| Crystal | Symmetry | Case | Theory | Remark | Result |
|---|---|---|---|---|---|
| RhSi | Pnma | interstitial O, O at its most stable position, relative to O2 gas | PBEsol on rescaled r2SCAN geometries | not checked against measurements | heat of solution without zero-point correction 0.27 eV; heat of solution with the ZPE correction calculated in r2SCAN 0.30 eV |
| isolated system of one neutral platinum atom and one neutral gold atom | - | for the lowest-energy unrestricted determinant found | scalar-relativistic r2SCAN | - | net number of unpaired spins at a separation of 2 Å 1; net number of unpaired spins at a separation of 2.2 Å 1; net number of unpaired spins at a separation of 2.4 Å 1 |